Calculated properties

At the DFT-PBE level, the (11-20) surface of Ga2AsSb (space group R3m) (6.3 Å film) shows an E$_{vac}$ − E$_{CBM}$ of 4.68 eV.

According to DFT-PBEsol, a nanosheet of GaAlTe$_{2}$ has an E$_{vac}$ − E$_{CBM}$ of 3.60 eV.

At the r2SCAN+D3(BJ) level, a sheet of SnSSe (space group P63mc) (1 layer) (remark: doubtful) shows an E$_{vac}$ − E$_{CBM}$ of 5.38 eV.

According to hybrid DFT (HSE06), a (001)-cut slab of PbSe (lead selenide) (t ≈ 9 Å, outermost Pb atoms replaced with Ba) has an E$_{vac}$ − E$_{CBM}$ of 2.24 eV.

At the DFT (LDA) level, a (10$\bar{1}$0)-oriented surface of Ge$_{3}$Si (space group P6$_{3}$mc, No. 186) (slab thickness 13.9 Å, H-passivated) shows an E$_{vac}$ − E$_{CBM}$ of 3.95 eV.

At the hybrid DFT (HSE06) level, a (110)-cut slab of GaSb (gallium antimonide) (t ≈ 9 Å, outermost Sb atoms replaced with Bi) shows an E$_{vac}$ − E$_{CBM}$ of 3.44 eV.

According to PBE+D3(BJ), a nanosheet of Ga$_{3}$Te$_{2}$Se (space group C2/m, No. 12) (1-layer) has an E$_{vac}$ − E$_{CBM}$ of 3.69 eV.

According to HSE06@PBE, a sheet of 2H-SnS2 (space group P-3m1) (1 layer) has an E$_{vac}$ − E$_{CBM}$ of 4.94 eV. As measured, SnS2 (P-3m1) has an electron affinity of 4.16 eV (single crystal, 300 K, slight surface contamination, possible band bending, XPS and IPES).